DFT-HSE06 predicts that ZnO (space group R3m) (-2% biaxial strain in the (10-10) plane) has a calculated band-gap energy of 2.41 eV. In experiments on unstrained ZnO (phase not stated), the band gap is 3.4 eV (bulk, experimental value).
DFT-PBEsol predicts that HfW3N2 (space group P4mm, no. 99) has a calculated band-gap energy of 0.00 eV.